DFT results

formula & symmetry & case & method & result \\
\hline
Pt2CsS3 & No. 166 & start: r²SCAN & G0W0 from r2SCAN & G0W0-corrected r2SCAN minimum direct band gap 2.23 eV; lowest direct bandgap relative to the fundamental bandgap (one-shot GW from r2SCAN) 0.00 eV \\
ordered Cs0.5Li0.5CdBi & No. 164 & - & DFT (r2SCAN) & heat of formation -0.40 eV atom⁻¹ \\
Au3Ba2Ge5 & No. 72 & - & DFT (r2SCAN) & calculated density 8.97 g/cm³; cohesive energy per atom 3.87 eV atom⁻¹; DOS at the Fermi level 0.308 per eV per atom \\
NbOBr2F & No. 44 & gap: HSE06, wavelength: 589, thickness: 500 & r2SCAN with independent particles and HSE06's gap & high-frequency dielectric constant ε_∞ in the independent-particle approximation 4.56 \\
Sr2PbO3 & Cm & - & DFT (r2SCAN) & atomic volume 17.5 Å³ per atom \\
BiAgNa2 & No. 63 & - & r2SCAN+rVV10 & atomic volume 26.8 Å³ per atom \\
Rb2Sn2S5 & Cmcm & - & r2SCAN+rVV10 & magnetic moment per atom 0.00 μ_B/atom \\
ordered Rb0.5Li0.5GeI3 & No. 146 & - & DFT (r2SCAN) & calculated density 4.03 g/cm³; formation energy ΔE_cp relative to the most competing phases 45 meV/atom; cohesive energy per atom 2.53 eV atom⁻¹ \\
AcTlTe2 & No. 123 & - & r2SCAN+rVV10 & magnetic moment per atom 0.00 μ_B/atom \\
Ti4AlN5 & No. 160 & - & DFT (r2SCAN) & magnetic moment per atom 0.00 μ_B/atom \\
PtSrAs & No. 194 & wavelength: 633, thickness: 10 & PBEsol, from the optical spectrum & free-carrier plasma energy 4.71 eV \\
BiF4 & No. 139 & - & r2SCAN+rVV10 & magnetic moment per atom 0.00 μ_B/atom \\